DFT results

shorted MFM stack of IrAl(110)/o-ZrO2(001) (Pca21)/IrAl(110), 8 cation planes thick, CsCl-type IrAl strained to fit the film, abrupt single-domain model, polarization counted from cubic fluorite, polarized from bottom to top, with one O moved from the film's outermost layer into the electrode at the top interface, one per 80 Å², neutral cell
functional: RPBE on r2SCAN+rVV10 geometries
remark: the same calculation in r2SCAN+rVV10 missed its lab check
ΔE for O transfer (film → electrode): 3.59 eV

(001)-oriented polar orthorhombic ZrO2 (space group Pca2_1) between short-circuited (0001)-oriented ruthenium electrodes, 8 cation planes thick, hcp Ru strained to fit the film, abrupt single-domain model, polarization counted from cubic fluorite, polarized from bottom to top, with one O moved from the film's outermost layer into the electrode at the bottom interface, one per 80 Å², neutral cell
functional: PBEsol with a finer k-mesh on r2SCAN+rVV10 geometries
remark: the same calculation in r2SCAN+rVV10 missed its lab check; the electrode is strained by up to 5.5%
ΔE for O transfer (film → electrode): 3.78 eV